{"compound": "Ta2Te3", "space_group": "C2/m, #12", "system": "(20-1) slab", "method": "r²SCAN+rVV10", "surface energy γ [J m⁻²]": 0.19}
{"compound": "BaCaMgAs2", "space_group": "Cmc21, #36", "system": "(011) slab", "method": "r²SCAN+rVV10", "surface energy γ [J m⁻²]": 0.86}
{"compound": "CaGeN", "space_group": "P4/nmm, #129", "method": "r²SCAN", "modulus of rigidity (G) [GPa]": 57, "Young modulus [GPa]": 140}
{"compound": "kusachiite (Bi2CuO4)", "method": "r²SCAN+U", "total magnetic moment per atom [μB/atom]": 0.00}
{"compound": "Nb3Ni3C", "space_group": "Fd-3m, #227", "system": "(111) slab", "method": "r²SCAN", "surface energy γ [J m⁻²]": 2.26}
{"compound": "orthorhombic Cu4SnS4", "system": "(100) slab", "method": "r²SCAN", "surface energy γ [J m⁻²]": 0.24}
{"compound": "TiW7", "space_group": "Im-3m, #229", "method": "PBEsol+DMFT at 600 K with a fixed double counting", "spectral weight on magnetic ions normalised to the total at the poorer edge of the DMFT energy gap, assigned 0 if there is no gap or a broad band sets it [%]": 0.00}
{"compound": "Rb2Pb2Te3", "space_group": "C2/c, #15", "method": "G0W0 from HSE06 with spin-orbit coupling", "E_inv (G0W0, negative for inverted bands) [eV]": 1.38, "G0W0 class margin [eV]": 1.38}